{"formula": "Ca2Ni2Si", "sg": "Immm", "xc": "DFT (r2SCAN)", "bare intraband plasma frequency ħω_p [eV]": 4.64, "minimum Drude plasma frequency over polarization directions [eV]": 1.49, "lowest volume plasmon energy Ep [eV]": 12.69, "negative of the ratio of the real to the imaginary part of the permittivity at 633 nm": 0.22, "αs (opaque sample) [%]": 41, "fraction of daylight transmitted by a 10-nm-thick film [%]": 34}
{"formula": "YScIn2", "sg": "P4/mmm", "xc": "DFT (r2SCAN)", "bare intraband plasma frequency ħω_p [eV]": 3.91, "minimum Drude plasma frequency over polarization directions [eV]": 3.52, "lowest volume plasmon energy Ep [eV]": 12.65, "αs (opaque sample) [%]": 46, "fraction of daylight transmitted by a 10-nm-thick film [%]": 24, "width of the hyperbolic region [eV]": 0.00}
{"formula": "V2Rh6Pt", "sg": "C2/m", "xc": "DFT (r2SCAN)", "bare intraband plasma frequency ħω_p [eV]": 3.46, "minimum Drude plasma frequency over polarization directions [eV]": 3.22, "lowest volume plasmon energy Ep [eV]": 9.37, "negative of the ratio of the real to the imaginary part of the permittivity at 633 nm": 0.42, "αs (opaque sample) [%]": 25, "fraction of daylight transmitted by a 10-nm-thick film [%]": 7}
{"formula": "Ca3Mg9Ag2", "sg": "Immm", "xc": "DFT (r2SCAN)", "bare intraband plasma frequency ħω_p [eV]": 5.17, "minimum Drude plasma frequency over polarization directions [eV]": 4.88, "lowest volume plasmon energy Ep [eV]": 10.40, "negative of the ratio of the real to the imaginary part of the permittivity at 633 nm": 1.9, "αs (opaque sample) [%]": 18, "fraction of daylight transmitted by a 10-nm-thick film [%]": 41}
{"formula": "Th6Sb3AsP2", "sg": "C2/m", "xc": "r²SCAN+rVV10", "bare intraband plasma frequency ħω_p [eV]": 2.57, "minimum Drude plasma frequency over polarization directions [eV]": 1.47, "lowest volume plasmon energy Ep [eV]": 15.64, "αs (opaque sample) [%]": 54, "fraction of daylight transmitted by a 10-nm-thick film [%]": 46, "width of the hyperbolic region [eV]": 0.18}
{"formula": "Sc6As2P3Te", "sg": "C2/m", "xc": "DFT (r2SCAN)", "bare intraband plasma frequency ħω_p [eV]": 3.20, "minimum Drude plasma frequency over polarization directions [eV]": 2.94, "lowest volume plasmon energy Ep [eV]": 17.45, "onset of interband transitions [eV]": 0.69, "αs (opaque sample) [%]": 61, "fraction of daylight transmitted by a 10-nm-thick film [%]": 34}
{"formula": "Y3Ir3In2Sn", "sg": "Amm2", "xc": "DFT (r2SCAN)", "bare intraband plasma frequency ħω_p [eV]": 3.24, "minimum Drude plasma frequency over polarization directions [eV]": 2.44, "lowest volume plasmon energy Ep [eV]": 14.33, "αs (opaque sample) [%]": 44, "fraction of daylight transmitted by a 10-nm-thick film [%]": 31, "width of the hyperbolic region [eV]": 0.00}
{"formula": "Sr2HfZrAs4", "sg": "P2/m", "xc": "DFT (r2SCAN)", "bare intraband plasma frequency ħω_p [eV]": 1.68, "minimum Drude plasma frequency over polarization directions [eV]": 1.44, "lowest volume plasmon energy Ep [eV]": 15.39, "αs (opaque sample) [%]": 59, "fraction of daylight transmitted by a 10-nm-thick film [%]": 42, "width of the hyperbolic region [eV]": 0.00}
{"formula": "BaMgIrSi", "sg": "P4/nmm", "xc": "DFT (r2SCAN)", "bare intraband plasma frequency ħω_p [eV]": 3.81, "minimum Drude plasma frequency over polarization directions [eV]": 1.46, "lowest volume plasmon energy Ep [eV]": 8.69, "negative of the ratio of the real to the imaginary part of the permittivity at 633 nm": 0.28, "αs (opaque sample) [%]": 46, "fraction of daylight transmitted by a 10-nm-thick film [%]": 47}
{"formula": "ZrGa2", "sg": "Cmmm", "xc": "DFT (r2SCAN)", "bare intraband plasma frequency ħω_p [eV]": 4.20, "minimum Drude plasma frequency over polarization directions [eV]": 3.51, "lowest volume plasmon energy Ep [eV]": 15.56, "αs (opaque sample) [%]": 43, "fraction of daylight transmitted by a 10-nm-thick film [%]": 19, "width of the hyperbolic region [eV]": 0.00}
{"formula": "Zr2RuRh", "sg": "P4/mmm", "xc": "DFT (r2SCAN)", "bare intraband plasma frequency ħω_p [eV]": 5.10, "lowest volume plasmon energy Ep [eV]": 11.57, "negative of the ratio of the real to the imaginary part of the permittivity at 633 nm": 0.01, "αs (opaque sample) [%]": 43, "fraction of daylight transmitted by a 10-nm-thick film [%]": 31, "width of the hyperbolic region [eV]": 0.00}
{"formula": "Ca8MgAu2", "sg": "C2/m", "xc": "DFT (r2SCAN)", "bare intraband plasma frequency ħω_p [eV]": 2.64, "minimum Drude plasma frequency over polarization directions [eV]": 2.40, "lowest volume plasmon energy Ep [eV]": 4.23, "optical transparency window width ΔE above the plasmon [eV]": 0.00, "negative of the ratio of the real to the imaginary part of the permittivity at 633 nm": 1.3, "αs (opaque sample) [%]": 28}
{"formula": "Sr2Zn5Al", "sg": "Cmcm", "xc": "DFT (r2SCAN)", "bare intraband plasma frequency ħω_p [eV]": 3.64, "minimum Drude plasma frequency over polarization directions [eV]": 2.85, "lowest volume plasmon energy Ep [eV]": 11.35, "negative of the ratio of the real to the imaginary part of the permittivity at 633 nm": 0.65, "αs (opaque sample) [%]": 31, "fraction of daylight transmitted by a 10-nm-thick film [%]": 31}
{"formula": "Sc2CoAuC", "sg": "P4/mmm", "xc": "DFT (r2SCAN)", "bare intraband plasma frequency ħω_p [eV]": 3.31, "lowest volume plasmon energy Ep [eV]": 13.57, "αs (opaque sample) [%]": 48, "fraction of daylight transmitted by a 10-nm-thick film [%]": 32, "width of the hyperbolic region [eV]": 0.00, "mean imaginary part of the interband dielectric function from 800 to 2500 nm": 28}
{"formula": "Mg3Pd2Sn3", "sg": "Cmcm", "xc": "DFT (r2SCAN)", "bare intraband plasma frequency ħω_p [eV]": 4.77, "minimum Drude plasma frequency over polarization directions [eV]": 3.60, "lowest volume plasmon energy Ep [eV]": 13.43, "negative of the ratio of the real to the imaginary part of the permittivity at 633 nm": 0.27, "αs (opaque sample) [%]": 36, "fraction of daylight transmitted by a 10-nm-thick film [%]": 23}
{"formula": "CaIr2Zn3", "sg": "Cmcm", "xc": "DFT (r2SCAN)", "bare intraband plasma frequency ħω_p [eV]": 4.04, "minimum Drude plasma frequency over polarization directions [eV]": 2.86, "lowest volume plasmon energy Ep [eV]": 13.48, "negative of the ratio of the real to the imaginary part of the permittivity at 633 nm": 0.06, "αs (opaque sample) [%]": 43, "fraction of daylight transmitted by a 10-nm-thick film [%]": 36}